Calculated properties

a-InGaZnO4, O atom (bonded to 1 Ga and 3 Zn; to 1 Ga and 2 Zn without the defect; 3.81 Å from the defect) at an O vacancy (charge 0; the missing O was bonded to 1 In, 1 Ga and 2 Zn; nearest metals Ga at 1.7 Å, Zn at 1.8 Å, Zn at 2.3 Å, In at 2.4 Å and Zn at 3.2 Å); DFT (r2SCAN) (remark: such values missed their lab check; a learned potential made the glass); oxygen-17 quadrupolar coupling C_Q: -2.63 MHz; asymmetry parameter η of the electric field gradient tensor: 0.72